First-principles data

[GGA-PBE] CdSn₃O₄, nanosheet: a-axis length = 4.249 angstrom, unit-cell parameter b = 7.425 angstrom, out-of-plane distance between the outermost atoms = 2.299 angstrom
[GGA-PBEsol] Nb (space group Im-3m), Sn substituting for Nb, 1 in 32: density of states within about 0.4 eV of the Fermi energy = 1.238 states/eV per atom
[GGA-PBE] Ru₇Ir₃ (space group P3m1), manganese-on-ruthenium substitution (site 6 of 7), 14.3% Mn-doped: density of states within about 0.4 eV of the Fermi energy = 0.892 states/eV per atom
[GGA-PBE] chromium tantalate (100) (space group Cmmm), d_slab = 13.0 Å: E_vac − EF = 4.97 eV